Compound, Case, Theory, Remark, Final-state (screening) contribution to the Hf 4f binding energy shift relative to the same atom in the defect-free structure [eV]
monoclinic HfO2(001) on amorphous SiO2, Hf atom (bonded to 5 O at 1.95 to 2.12 Å; 2.1 Å from the defect's centre; 1.7 Å into the monoclinic HfO2 from the interface) at an O vacancy (charge +2; 0.8 Å into the monoclinic HfO2 from the interface) in a stack, PBEsol ΔSCF on HSE06 geometries, atoms' shifts narrowly missed their lab check; one small model of the interface; the frozen core made Hf's shifts 21% too large in test molecules, -0.09